Calculated properties

According to GGA-PBEsol, MnZnO2 [P3m1] (+3% biaxial strain in the (0001) plane, other dimensions held) has a magnetization M of 1.24 μB per atom.
According to rev-vdW-DF2, GeBi2Sb2Te7 [P3m1] (+1% biaxial strain in the (0001) plane) has a strain component in the direction normal to (0001) of -1.102 %.